First-principles data

crystal, case, method, remark, result
"layered hexagonal AlN co-doped with 8.33 cat% Li and 16.7 cat% Hf, held flat", "stress-free, one quasi-random Al36Hf8Li4N48 cell", r2SCAN+rVV10, not checked against measurements, a lattice parameter 3.391 angstrom; lattice constant c 4.225 angstrom
"Hf-doped layered hexagonal Al0.75Sc0.25N with charge-compensating cation vacancies (Hf on 6.25%, vacancies on 2.08% of cation sites), layers held flat", "clamped to the wurtzite phase's (0001) plane at 0% biaxial strain, one quasi-random Al32Sc12Hf3N48 cell", DFT (PBEsol), not checked against measurements, a lattice parameter 3.282 angstrom; lattice constant c 4.471 angstrom
hexagonal wurtzite Al0.67Sc0.33N with a cation-site Hf fraction of 8.33% and an anion-site C fraction of 8.33%, "stress-free, one quasi-random Al28Sc16Hf4C4N44 cell", hybrid DFT (HSE06), not checked against measurements, a lattice parameter 3.342 angstrom; lattice constant c 4.925 angstrom
RP-type layered perovskite Sr4Ti3O10, "(001) film clamped to the lattice of LaNiO3, space group Cmce, the ideal Ruddlesden-Popper cell's axes a ≤ b", DFT (LDA), not checked against measurements; the Ruddlesden-Popper cell can't hold tilts that may lower it, unit cell parameter a 3.759 angstrom; length of lattice vector b 3.759 angstrom; lattice parameter c 28.349 angstrom; volume per f.u. 200.26 Å^3; average bond angle at the anions bridging octahedra 168.8 deg
zinc blende AlN co-doped with 8.33% In and 8.33% Lu on the cation sites, "stress-free, one quasi-random Al40In4Lu4N48 cell", DFT (PBEsol), not checked against measurements, a lattice parameter 4.483 angstrom
"Pca2₁ HfO2 with 6.25% Ba on cation sites, compensated by vacancies on 3.12% of O sites", "(111) film at 0% biaxial strain, one quasi-random Hf30Ba2O62 cell", DFT (PBEsol), not checked against measurements, a lattice parameter 5.274 angstrom; unit-cell dimension along the b axis 5.014 angstrom; lattice constant c 5.100 angstrom
Na/In co-doped rocksalt ZnO with 8.33% Na and 8.33% In on the cation sites, "stress-free, one quasi-random Zn40Na4In4O48 cell", r2SCAN+rVV10, not checked against measurements, a lattice parameter 4.307 angstrom
wurtzite ZnS with Ca on 41.7% of the cation sites, "stress-free, one quasi-random Zn28Ca20S48 cell", DFT (LDA), not checked against measurements, a lattice parameter 4.086 angstrom; lattice constant c 6.017 angstrom
"Sr and Si co-doped wurtzite GaN (25% and 25% of cation sites, respectively)", "stress-free, one quasi-random Ga24Sr12Si12N48 cell", DFT (r2SCAN), not checked against measurements, a lattice parameter 3.351 angstrom; lattice constant c 5.278 angstrom
Al-doped rutile TiO2 with 2 Al replacing Ti and 1 O vacancy per 8 formula units, "lowest arrangement found, (101) film clamped to the lattice of SnO2, space group P1, the ideal rutile cell's axes", DFT (PBEsol), not checked against measurements; the film keeps a shear from its dopants' order, unit cell parameter a 4.755 angstrom; length of lattice vector b 4.770 angstrom; lattice parameter c 2.909 angstrom
Sr/Hf co-doped rocksalt GaN with 4.17% Sr and 4.17% Hf on the cation sites, "stress-free, one quasi-random Ga44Sr2Hf2N48 cell", r2SCAN+rVV10, not checked against measurements, a lattice parameter 4.282 angstrom
Mg-doped rutile TiO2 with 1 Mg replacing Ti and 1 O vacancy per 8 formula units, "lowest arrangement found, (101) film clamped to the lattice of SnO2, space group P1, the ideal rutile cell's axes", DFT (LDA), not checked against measurements; for one orientation of the dopants; the film keeps a shear from its dopants' order, unit cell parameter a 4.693 angstrom; length of lattice vector b 4.725 angstrom; lattice parameter c 2.929 angstrom
perovskite compound NaTaO3, "(001) film at +2% biaxial strain, space group P1, pseudocubic axes a ≤ b", r2SCAN+rVV10, not checked against measurements, "unit cell parameter a 3.945 angstrom; length of lattice vector b 3.945 angstrom; lattice parameter c 3.843 angstrom; volume per f.u. 59.79 Å^3; average bond angle at the anions bridging octahedra 158.7 deg; maximum absolute deviation of the lattice angles α, β, γ from 90° 0.4 deg"
NaCl-type SrO with 2 Ba substituted for Sr per 16 formula units, "one quasi-random cell, stress-free, space group Fmmm, pseudocubic axes a ≤ b ≤ c", DFT (PBEsol), not checked against measurements, "unit cell parameter a 5.174 angstrom; length of lattice vector b 5.174 angstrom; lattice parameter c 5.175 angstrom; volume per f.u. 34.64 Å^3; maximum absolute deviation of the lattice angles α, β, γ from 90° 0.1 deg"
wurtzite GaN with Sr on 8.33% of the cation sites and Zr on 8.33% of the cation sites, "stress-free, one quasi-random Ga40Sr4Zr4N48 cell", hybrid DFT (HSE06), not checked against measurements, a lattice parameter 3.288 angstrom; lattice constant c 5.263 angstrom
"Zn and Ge co-doped wurtzite GaN (25% and 25% of cation sites, respectively)", "stress-free, one quasi-random Ga24Zn12Ge12N48 cell", r2SCAN+rVV10, not checked against measurements, a lattice parameter 3.182 angstrom; lattice constant c 5.185 angstrom